Computed values

Within HSE06+SOC, monoclinic Sr2Bi2O2S3 [C2/m, No. 12] is found to have an undoped electrical conductivity over relaxation time at 900 K of 0.00038 ×10¹⁸ per Ω m s.